Task: estimate the r2SCAN result for an isolated sheet of potassium iodide (KI).
Answer: avg. NN distance rNN 3.501 angstrom, vertical height h between the lowest and highest atoms 3.667 angstrom, a-axis lattice constant 4.947 angstrom and average distance from the K site to its 5 nearest neighbors 3.506 angstrom

Task: estimate the optB88-vdW result for AgCuIn (P3m1) (on the lattice of NiCuIn).
Answer: density of states within about 0.2 eV of the Fermi energy 0.224 states/eV per atom and Fermi velocity averaged over the Fermi surface 12.63 10⁵ m/s